Calculated properties

Calculations on FeAlBP3O12 [P-3] (temperature: 300) with Boltzmann equation in the hybrid HSE06 (remark: without scattering by spins) yield a mean lattice thermal conductivity at 300 K by the Boltzmann equation in HSE06 of 5.62 W/(m K).